Calculated properties

PET-OMAD-S (machine-learned potential) predicts that SSe2Te2Zn5 (R3m) has an average volume per atom of 23.9 Å³/atom.
RPBE predicts that AuFeV6 (Pm-3) (+2.4% [110]/[001] shear strain) has a N(E) within ~0.2 eV of E_F of 0.993 states/eV per atom.
GGA-PBE gives CNb2 (P-3m1) a cell parameter a of 3.138 angstrom, a lattice constant c of 4.989 angstrom, a ρ of 7.723 g/cm³, a mean NN distance of 2.199 angstrom, a d_min(Nb–first shell) of 2.199 angstrom and a largest Nb–ligand distance in the first coordination shell of 2.199 angstrom. Measurements on CNb2 (P-3m1) find a = 3.122, c = 4.964 Å (Mo2C type) and a density of 7.85 g/cm³ (Mo2C type, x-ray).
LDA gives wurtzite FLi a heat of formation of -3.07 eV/atom. Experimentally, FLi (cubic, Fm-3m) has a formation enthalpy of -612.1 kJ/mol (298 K).